Simulation summary

| crystal | symmetry | theory | result | expt. |
|---|---|---|---|---|
| Si | C2/m | hybrid DFT (HSE06) | calculated minimum direct band gap 1.10 eV; calculated energy gap including spin-orbit interaction 0.81 eV | Si (Fd-3m): smallest direct gap = 3.4 eV (298 K, at Γ); Si (phase not stated): band gap = 1.1 eV (indirect, bulk) |
| FeHfTaO6 | P4_2nm | hybrid DFT (HSE06) | calculated minimum direct band gap 3.68 eV; calculated energy gap including spin-orbit interaction 3.62 eV | - |
| RbBF$_{4}$ | Pnma | hybrid DFT (HSE06) | calculated minimum direct band gap 10.36 eV; calculated energy gap including spin-orbit interaction 10.32 eV | - |
| NaIn$_{3}$F$_{6}$ | Fm$\bar{3}$m | hybrid DFT (HSE06) | calculated minimum direct band gap 4.06 eV; calculated energy gap including spin-orbit interaction 4.04 eV | - |
| CsFe$_{2}$PdCl$_{8}$ | C2/m | hybrid DFT (HSE06) | calculated minimum direct band gap 1.68 eV | - |
| SrIr$_{4}$Ga$_{2}$Ge$_{4}$ | I$\bar{4}$2m | hybrid DFT (HSE06) | calculated minimum direct band gap 0.74 eV; calculated energy gap including spin-orbit interaction 0.20 eV; calculated minimum direct band gap with spin-orbit coupling 0.51 eV | - |
| Cs2PtBr2F4 | I4/mmm | hybrid DFT (HSE06) | calculated minimum direct band gap 2.67 eV; calculated energy gap including spin-orbit interaction 2.49 eV; calculated minimum direct band gap with spin-orbit coupling 2.49 eV | - |
| RbNpF$_{5}$ | C2/c | hybrid DFT (HSE06) | calculated minimum direct band gap 4.11 eV | - |
| Bi$_{3}$CuO$_{6}$ | P2$_{1}$ | r2SCAN+U | calculated minimum direct band gap 0.17 eV; calculated energy gap including spin-orbit interaction 0.15 eV | - |
| Fr$_{3}$PuF$_{7}$ | Cm | hybrid DFT (HSE06) | calculated minimum direct band gap 3.95 eV | - |
| Cu(NO$_{3}$)$_{2}$ | P$\bar{1}$ | r2SCAN+U+rVV10 | calculated minimum direct band gap 1.72 eV | - |
| CsRb(NH$_{2}$)$_{2}$ | Pm | hybrid DFT (HSE06) | calculated minimum direct band gap 3.43 eV; calculated energy gap including spin-orbit interaction 3.41 eV | - |
| Pb2SiSe4 | P21/c | hybrid DFT (HSE06) | calculated minimum direct band gap 2.21 eV; calculated energy gap including spin-orbit interaction 1.94 eV; calculated minimum direct band gap with spin-orbit coupling 1.94 eV | - |
| Rb2CrU3O12 | R-3m | r2SCAN+U | calculated minimum direct band gap 0.74 eV; calculated energy gap including spin-orbit interaction 0.56 eV | - |
| NiGaTe$_{2}$ | I$\bar{4}$2d | hybrid DFT (HSE06) | calculated minimum direct band gap 0.06 eV | - |
| ScVO$_{2}$Cl$_{2}$ | Pmm2 | hybrid DFT (HSE06) | calculated minimum direct band gap 2.94 eV | - |